DFT (PBEsol) run on In₂AlGaO₆ (Cm, no. 8) finished: shortest O–neighbor distance in the first coordination shell = 1.767 Å, first-shell O bond distance (max.) = 1.871 Å
DFT-LDA run on calcium titanium trioxide (CaTiO₃) (Pm-3m, no. 221) finished: computed minimum direct energy gap = 2.270 eV [measured: CaTiO3 (orthorhombic perovskite, Pnma): smallest direct gap = 3.5 eV (Gamma-Gamma, approximate)]
DFT (PBEsol) run on SnSiO₄ (P-3m1, no. 164) (remark: doubtful) finished: hole effective mass mh* harmonically averaged over directions = 2.430 m_e
DFT-LDA run on Mo₂Re₂S₅Se₃ (Pm, no. 6), uniaxial strain ∥ [010]: +0.8% finished: density of states within about 0.4 eV of the Fermi energy = 0.439 states/eV per atom
DFT (r2SCAN) run on Ruddlesden–Popper Ba₃Sn₂O₇ finished: volume = 15.5 Å³ per atom
PBE+U run on Li₂Co₅Si₄O₁₄ (P-1, no. 2) finished: computed gap between occupied and unoccupied bands at the sampled k-points (may overestimate the band gap, reported as 0 below 0.1 eV) = 2.81 eV
PET-OMAD-S (machine-learned potential) run on CsCl-type caesium iodide, -2.4% biaxial strain parallel to (110) finished: E(ε) − E(0) = 4.467 meV atom⁻¹, mean in-plane stress (negative in compression) = -0.695 GPa
DFT-LDA run on SnSi₃O₈ (C2, no. 5) finished: hole effective mass mh* harmonically averaged over directions = 2.626 m_e
DFT (PBE) run on Hf₃TiS₈ (P-4m2, no. 115) finished: hole effective mass mh* harmonically averaged over directions = 0.304 m_e
MACE-MPA-0 (machine-learned potential) run on AgCuIn₂ (P3m1, no. 156) finished: lowest zone-center optical phonon frequency (negative if imaginary) = 38.89 cm-1
AM05 run on YScIn₂N₄ (Imma, no. 74), Imma site ordering, fraction of unlike pairs = 62% (remark: doubtful: the gap is so narrow that the bands may be inverted) finished: hole effective mass mh* harmonically averaged over directions = 0.594 m_e
PET-OMat-S (machine-learned potential) run on Sc₄In₂AlN₇ (R3m, no. 160), uniaxial strain ∥ [0001]: -1.5% finished: E(ε) − E(0) = 2.786 meV atom⁻¹, σ (uniaxial, tension positive) = -5.099 GPa
DFT (PBEsol) run on K₂TaNbO₆ (Pm, no. 6) finished: shortest K–neighbor distance in the first coordination shell = 2.760 Å, first-shell K bond distance (max.) = 2.896 Å
HSE06@PBE run on SnGe₅N₈ (F-43m, no. 216), uniaxial strain ∥ [001]: +1.6% finished: computed minimum direct energy gap = 2.457 eV
DFT (PBEsol) run on TiMoN2 (P-6m2), -3% biaxial strain in the (10-10) plane finished: density of states within about 0.2 eV of the Fermi energy = 0.381 states/eV per atom, mean magnitude of the group velocity on the Fermi surface = 2.359 10⁵ m/s, E(ε) − E(0) = 43.88 meV atom⁻¹, mean in-plane stress (negative in compression) = -24.49 GPa
DFT (PBEsol) run on Mg₂ZnO₃ (I4/mmm, no. 139), -0.8% biaxial strain parallel to (001) finished: hole effective mass mh* harmonically averaged over directions = 0.814 m_e, E(ε) − E(0) = 1.314 meV atom⁻¹, mean in-plane stress (negative in compression) = -2.561 GPa
DFT (PBE) run on Mg₂HgTe₃ (Imm2, no. 44) finished: electron effective mass m* = 0.12 m_e
DFT-LDA run on HfTa2NbC4 (I4/mmm) finished: density of states within about 0.2 eV of the Fermi energy = 0.292 states/eV per atom
DFT (PBEsol) run on RuVO₄ (Cmmm, no. 65) finished: mass per unit volume = 6.044 g cm⁻³, nearest-neighbor distance averaged over all atoms = 1.901 Å, lattice parameter a = 6.519 Å, length of lattice vector b = 6.620 Å, unit cell dimension c = 2.750 Å, mean distance d_avg of the 6 nearest atoms from the Ru site = 1.972 Å
PBE+U run on Cu₅MnF₈ (R-3m, no. 166) finished: magnetic moment per atom = 0.43 μB/atom
PW91 run on Zn₄Sn₂SiGeN₈ (P1, no. 1) finished: computed VBM–CBM gap = 1.30 eV
DFT (PBEsol) run on WGeSi (Cm, no. 8), uniaxial strain ∥ [010]: +1% finished: volume = 14.3 Å³ per atom
PET-MAD-S 1.6+D3(BJ) (machine-learned potential) run on LiYPCl (R3m, no. 160), +2.25% equibiaxial strain in (0001), other strain components zero finished: E(ε) − E(0) = 7.833 meV atom⁻¹, mean in-plane stress (negative in compression) = 2.481 GPa
DFT (PBE) run on LaSc₂S₄I (P4/mmm, no. 123) finished: hole effective mass mh* harmonically averaged over directions = 0.614 m_e